Calculated properties

bare WC(0001), ending in W versus amorphous SiO2 with 4.1 OH per nm², initial uptake of MoOCl4 with no inhibitor, P_prec = 10 Pa by transition-state theory on r²SCAN+rVV10 (no better than guessing on published processes) (remark: this method missed its lab check on sticking probabilities; first steps on ideal surfaces, not a film's selectivity; one patch of a glass that a learned potential made; the slab has a lower form; this approach missed its lab check on selectivity; uptake on WC(0001) may be too high) -> log10 of the uptake rate on WC(0001) over that on SiO2 (250 °C) 1.2, log10 of the uptake rate on WC(0001) over that on SiO2 (400 °C) 1.8, log10 of the uptake rate on WC(0001) over that on SiO2 (550 °C) 2.3